Calculated properties

Task: estimate the HSE06@PBE result for Ba2OI2 in Ibam (-2.25% biaxial strain in the (001) plane).
Answer: calculated band gap 4.25 eV

Task: estimate the LDA result for CsCuS2 in Cmcm.
Answer: calculated band gap 0.74 eV

Task: estimate the PBEsol result for cubic GaMnNi2 in Fm-3m ([111] axis strained uniaxially by -0.75%).
Answer: calculated band gap 0.00 eV
In the lab, unstrained GaMnNi2 (phase not stated) shows a band gap of 0 eV (metallic, no gap).

Task: estimate the r2SCAN result for Si2GeO6 in C222 (-2.4% biaxial strain in the (001) plane).
Answer: calculated band gap 5.13 eV

Q: What does GW (G0W0@PBE) give for monoclinic AlGaIn2N4 in Cm ([100] axis strained uniaxially by +2%)?
A: The calculated band gap is 1.30 eV.

Q: What does HSE06@PBE give for trigonal Ga4Se3S in P3m1 (ordering with P3m1 symmetry, 17% of pairs unlike)?
A: The calculated band gap is 1.67 eV.

Task: estimate the PBE result for tetragonal LaB12Pb in P4/mmm (+2% (001) biaxial strain).
Answer: calculated band gap 0.00 eV

Q: What does revPBE give for cubic Ag8SeS3 in Pm-3m?
A: The calculated band gap is 0.00 eV.

Task: estimate the PBEsol result for cubic TiHfPb2O6 in Fm-3m ([110] axis strained uniaxially by -1.2%).
Answer: calculated band gap 2.34 eV

Task: estimate the HSE03 result for tetragonal ThGeO4 in I41/a (-0.75% (001) biaxial strain).
Answer: calculated band gap 5.89 eV

Task: estimate the HSE06@PBE result for wurtzite CdSe in P63mc.
Answer: calculated band gap 1.45 eV
Experimentally, CdSe (P63mc) has a band gap of 1.74 eV (α, 298 K).

Task: estimate the LDA result for monoclinic GeSiO4 in Cm (ordering with Cm symmetry, 75% of pairs unlike).
Answer: calculated band gap 4.01 eV